First-principles data

Calculations on Sb substituting for Ta in a sheet of TaWSe4 (1 in 6) with DFT (PBE) yield a unit-cell parameter a of 3.409 angstrom, a lattice constant b of 5.946 angstrom, a thickness between the outermost atoms of 3.449 angstrom, an average distance from the dopant site to its 6 nearest neighbors of 2.750 angstrom and a change in the in-plane area per atom of 0.932 %.
With DFT (PBE), we obtain for Sc2In3Al3N8 (space group Cmm2) a unit-cell parameter a of 6.744 angstrom, a lattice constant b of 6.758 angstrom and a cell parameter along the c axis of 9.469 angstrom.